DFT results

Calculations on thermal ALD of MoSi₂ on the Si-terminated (112) face of MoSi₂ in its tetragonal structure (MoBr₄ pulse, then SiHCl₃ pulse, then H₂ pulse) (doses: 10 Pa for 2 s then 100 Pa for 10 s then 100 Pa for 10 s, with 5 s purges) with a mean-field microkinetic model on RPBE//rev-vdW-DF2 (worse than guessing on published processes) (remark: this model missed its lab check; growth from the precursor alone may be false; no growth of MoSi2; that may be false, as this functional puts deposition too far uphill; not yet steady) yield a net Mo growth per cycle (100 °C) of 0.00 atoms/nm² and a net Si growth per cycle (100 °C) of -0.0093 atoms/nm².